First-principles data

[HISS] Si vacancy near the interface of SiO2 on 4H-SiC(11-20), 3.8 Å into the 4H-SiC from interface 2, at a site bonded to 4 C (remark: one site in one model; the same calculation in HSE06 missed its lab check): ε(-1/-2) − E_VBM, 4H-SiC = 2.73 eV, ε(-2/-3) − E_VBM, 4H-SiC = 3.26 eV